Calculated properties

monoclinic ordered In$_{0.375}$Al$_{0.625}$Sb [Cm, No. 8] (+3% biaxial strain in the (010) plane, other dimensions held) was studied in GGA-PBEsol, where its nearest-neighbor distance averaged over all atoms equals 2.744 Å, its shortest Sb nearest-neighbour distance equals 2.708 Å and its maximum distance from Sb to its first-shell neighbors equals 2.877 Å. tetragonal CrFeN$_2$ [P-4m2, No. 115] (on the lattice of VFeN2) was studied in GGA-PBEsol, where its nearest-neighbor distance averaged over all atoms equals 1.856 Å and its mean bond length between the Cr site and its 4 nearest neighbours equals 1.864 Å. Hg2Cd2SeSTe2 [Pmm2] (+1% biaxial strain in the (001) plane, other dimensions held) was studied in DFT-LDA, where its nearest-neighbor distance averaged over all atoms equals 2.646 Å, its shortest Hg nearest-neighbour distance equals 2.605 Å and its maximum distance from Hg to its first-shell neighbors equals 2.786 Å. Ga2Pb [P-3m1] (on the lattice of Al2Pb) was studied in r2SCAN meta-GGA, where its nearest-neighbor distance averaged over all atoms equals 2.934 Å and its mean bond length between the Ga site and its 3 nearest neighbours equals 2.792 Å.